At the r²SCAN level, L12 Al3Li(111) with 16.2 O atoms per nm², deposited at random and annealed (mean of 2 samples, 111 Å² surface cell) (remark: not checked against measurements) shows a k∥-conserving fraction of electron reflection of 0.38 and a share of reflected electrons that change band of 0.48.
According to r²SCAN, P-3m1 Pt2Al3(01-12) roughened by 0.5 monolayer of its own atoms on random lattice sites (mean of 2 samples, 151 Å² surface cell) (remark: not checked against measurements) has a k∥-conserving fraction of electron reflection of 0.49 and a share of reflected electrons that change band of 0.57.
At the r²SCAN level, fcc Ir(111) surface with one N adatom per surface cell (102 Å² surface cell) (remark: not checked against measurements) shows a k∥-conserving fraction of electron reflection of 0.61 and a share of reflected electrons that change band of 0.43.
At the r²SCAN level, hcp Ru(10-10) roughened by a compact island of about half a monolayer of its own atoms (cut with its top layer 0.78 Å above the next, 92 Å² surface cell) (remark: not checked against measurements) shows a k∥-conserving fraction of electron reflection of 0.34 and a share of reflected electrons that change band of 0.61.
At the r²SCAN level, Al-terminated CsCl-type NiAl(100) with one surface Al vacancy per cell (131 Å² surface cell) (remark: not checked against measurements) shows a k∥-conserving fraction of electron reflection of 0.84 and a share of reflected electrons that change band of 0.02.
At the r²SCAN level, Al-terminated θ-CuAl2(001) with 16.0 O atoms per nm², deposited at random and annealed (mean of 2 samples, 144 Å² surface cell) (remark: not checked against measurements) shows a k∥-conserving fraction of electron reflection of 0.50 and a share of reflected electrons that change band of 0.39.
At the r²SCAN level, RhSi(010) substrate with the MnP-type structure and a thin melt-quenched SiO2 coating (layer of 38 atoms per nm², mean of 2 samples, 142 Å² surface cell) (remark: not checked against measurements; a learned potential made the layer) shows a k∥-conserving fraction of electron reflection of 0.58 and a share of reflected electrons that change band of 0.59.
According to r²SCAN, the aluminum-terminated CsCl-type RuAl(100) surface after adsorption of one nitrogen atom per cell (142 Å² surface cell) (remark: not checked against measurements; a wider cell would probably scatter more) has a k∥-conserving fraction of electron reflection of 0.77 and a share of reflected electrons that change band of 0.13.
At the r²SCAN level, RuSi(110) (CsCl structure type) with a single N atom adsorbed per surface supercell (96 Å² surface cell) (remark: not checked against measurements; a wider cell would probably scatter more) shows a k∥-conserving fraction of electron reflection of 0.88 and a share of reflected electrons that change band of 0.20.
According to r²SCAN, bcc Mo(211) with one adsorbed Mo atom per cell (146 Å² surface cell) (remark: not checked against measurements) has a k∥-conserving fraction of electron reflection of 0.63 and a share of reflected electrons that change band of 0.32.
According to r²SCAN, randomly deposited and annealed chlorine on BCC W(110) (surface density 4.4 atoms/nm²) (mean of 2 samples, 114 Å² surface cell) (remark: not checked against measurements) has a k∥-conserving fraction of electron reflection of 0.61 and a share of reflected electrons that change band of 0.25.
According to r²SCAN, fcc Rh(110) covered by a random lattice gas of Rh adatoms at 0.5 monolayer coverage (mean of 2 samples, 123 Å² surface cell) (remark: not checked against measurements) has a k∥-conserving fraction of electron reflection of 0.42 and a share of reflected electrons that change band of 0.44.
At the r²SCAN level, Pd/Si-terminated Fe2P-type Pd2Si(0001) with one adsorbed C atom per cell (cut with its top layer 1.75 Å above the next (Pd/Si) layer, termination variant 1, 145 Å² surface cell) (remark: not checked against measurements) shows a k∥-conserving fraction of electron reflection of 0.56 and a share of reflected electrons that change band of 0.36.
According to r²SCAN, CsCl-type RhAl(110) with 8.0 H atoms per nm², deposited at random and annealed (mean of 2 samples, 100 Å² surface cell) (remark: not checked against measurements; a wider cell would probably scatter more) has a k∥-conserving fraction of electron reflection of 0.69 and a share of reflected electrons that change band of 0.20.
At the r²SCAN level, fcc Cu(111) roughened by a two-layer-high mound of about one monolayer of its own atoms (89 Å² surface cell) (remark: not checked against measurements) shows a k∥-conserving fraction of electron reflection of 0.24 and a share of reflected electrons that change band of 0.00.
At the r²SCAN level, fcc Rh(100) under a thin melt-quenched SiO2 layer (layer of 39 atoms per nm², mean of 2 samples, 116 Å² surface cell) (remark: not checked against measurements; a learned potential made the layer) shows a k∥-conserving fraction of electron reflection of 0.33 and a share of reflected electrons that change band of 0.48.
At the r²SCAN level, a single fluorine atom per cell adsorbed on the (110) face of fluorite-phase PtAl2 (148 Å² surface cell) (remark: not checked against measurements) shows a k∥-conserving fraction of electron reflection of 0.90 and a share of reflected electrons that change band of 0.24.
At the r²SCAN level, C54 TiSi2(001) under a thin melt-quenched TaN layer (layer of 45 atoms per nm², mean of 2 samples, 157 Å² surface cell, with a the shortest axis and c the longest) (remark: not checked against measurements; a learned potential made the layer; the bare face reconstructs in this cell) shows a k∥-conserving fraction of electron reflection of 0.27 and a share of reflected electrons that change band of 0.56.
According to r²SCAN, body-centered cubic Mo(100) covered by a thin melt-quenched SiC overlayer (layer of 44 atoms per nm², mean of 2 samples, 159 Å² surface cell) (remark: not checked against measurements; a learned potential made the layer; the bare face reconstructs in this cell) has a k∥-conserving fraction of electron reflection of 0.59 and a share of reflected electrons that change band of 0.33.
At the r²SCAN level, face-centred cubic copper (110) with a thin melt-quenched TiN cap layer (layer of 44 atoms per nm², mean of 2 samples, 108 Å² surface cell) (remark: not checked against measurements; a learned potential made the layer; so thin a layer can crystallize, which makes the result depend on the cell) shows a k∥-conserving fraction of electron reflection of 0.27 and a share of reflected electrons that change band of 0.00.
According to r²SCAN, Al-terminated θ-CuAl2(110) under a thin melt-quenched Ru layer (layer of 30 atoms per nm², mean of 2 samples, cut with its top layer 1.35 Å above the next (Al) layer, termination variant 1, 163 Å² surface cell) (remark: not checked against measurements; a learned potential made the layer; so thin a layer can crystallize, which makes the result depend on the cell) has a k∥-conserving fraction of electron reflection of 0.28 and a share of reflected electrons that change band of 0.49.
According to r²SCAN, NiAl(110) substrate with the CsCl-type structure and a thin melt-quenched SiO2 coating (layer of 39 atoms per nm², mean of 2 samples, 93 Å² surface cell) (remark: not checked against measurements; a learned potential made the layer) has a k∥-conserving fraction of electron reflection of 0.51 and a share of reflected electrons that change band of 0.10.
At the r²SCAN level, MnP-type PtSi(010) roughened by a half-monolayer strip of its own atoms between two straight steps (steps about 11.9 Å apart, 134 Å² surface cell) (remark: not checked against measurements) shows a k∥-conserving fraction of electron reflection of 0.35 and a share of reflected electrons that change band of 0.38.
At the r²SCAN level, fcc Al(111) surface with one Ti adatom per surface cell (111 Å² surface cell) (remark: not checked against measurements) shows a k∥-conserving fraction of electron reflection of 0.62 and a share of reflected electrons that change band of 0.05.
According to r²SCAN, CsCl-type RhAl(110) under a thin melt-quenched Si3N4 layer (layer of 49 atoms per nm², mean of 2 samples, 100 Å² surface cell) (remark: not checked against measurements; a learned potential made the layer; a wider cell would probably scatter more) has a k∥-conserving fraction of electron reflection of 0.52 and a share of reflected electrons that change band of 0.30.
At the r²SCAN level, Si-terminated fluorite NiSi2(111) with one adsorbed Cl atom per cell (cut with its top layer 0.78 Å above the next (Ni) layer, 151 Å² surface cell) (remark: not checked against measurements) shows a k∥-conserving fraction of electron reflection of 0.93 and a share of reflected electrons that change band of 0.25.
According to r²SCAN, D019 Al3Y(0001) with one adsorbed C atom per cell (137 Å² surface cell) (remark: not checked against measurements; includes a change of the whole surface's reconstruction) has a k∥-conserving fraction of electron reflection of 0.47 and a share of reflected electrons that change band of 0.40.
At the r²SCAN level, face-centred cubic aluminum (111) with a thin melt-quenched Si3N4 cap layer (layer of 51 atoms per nm², mean of 2 samples, 111 Å² surface cell) (remark: not checked against measurements; a learned potential made the layer) shows a k∥-conserving fraction of electron reflection of 0.16 and a share of reflected electrons that change band of 0.13.
According to r²SCAN, face-centred cubic rhodium (100) with a thin melt-quenched SiOCH cap layer (layer of 47 atoms per nm², mean of 2 samples, 116 Å² surface cell) (remark: not checked against measurements; a learned potential made the layer) has a k∥-conserving fraction of electron reflection of 0.41 and a share of reflected electrons that change band of 0.43.
At the r²SCAN level, fcc Ir(100) under a thin melt-quenched SiOCH layer (layer of 47 atoms per nm², mean of 2 samples, 118 Å² surface cell) (remark: not checked against measurements; a learned potential made the layer) shows a k∥-conserving fraction of electron reflection of 0.58 and a share of reflected electrons that change band of 0.32.
According to r²SCAN, Ru2Al3(110) (Os2Al3 structure type) with a single Cl atom adsorbed per surface supercell (155 Å² surface cell) (remark: not checked against measurements) has a k∥-conserving fraction of electron reflection of 0.81 and a share of reflected electrons that change band of 0.42.
According to r²SCAN, CsCl-type IrAl(110) roughened by a half-monolayer strip of its own atoms between two straight steps (steps about 12.7 Å apart, 76 Å² surface cell) (remark: not checked against measurements) has a k∥-conserving fraction of electron reflection of 0.76 and a share of reflected electrons that change band of 0.07.